First-principles data

Q: What does r2SCAN+D3(BJ) give for the neutral hafnium self-interstitial in monoclinic HfZrSSe3 (P2/m, monoclinic) (pure-element reservoirs, 24-atom supercell) (remark: doubtful)?
A: The formation energy is -1.51 eV.

Task: estimate the PBEsol result for the neutral oxygen self-interstitial in tetragonal AgBiW2O8 (I-4, tetragonal) (pure-element reservoirs, 24-atom supercell).
Answer: formation energy 1.87 eV